Q: What does HSE06 give for a Cd-on-Al substitution in NbNiAl2 (P4/mmm) (on 1 of 16 sublattice sites)?
A: The substitution energy is 1.5 eV.

Q: What does HSE06 give for a (100)-oriented PtTe5 surface (P2/m) (d_slab = 5.1 Å)?
A: The DOS near EF (about ±0.2 eV) is 0.442 states/eV per atom.

Q: What does PBEsol give for a Hf-on-La substitution (site 1 of 2) in LaZnSn (P63/mmc) (on 1 of 12 sublattice sites)?
A: The substitution energy is 2.2 eV.

Q: What does r²SCAN give for Co3NiB4 (Pm)?
A: The mass density is 7.561 g/cc, the mean distance to the closest neighbouring atom is 1.941 Å, the lattice parameter along the a axis is 3.868 Å, the length of lattice vector b is 2.990 Å, the lattice parameter c is 5.293 Å and the β angle of the conventional unit cell is 90.56 °.